First-principles data

Q: What does SCAN+rVV10 give for monoclinic CsRbK2O4 in C2?
A: The energy of mixing ΔE_mix (reference states: CsKO2 and RbKO2, both in space group C2/c) is 2.044 meV per atom.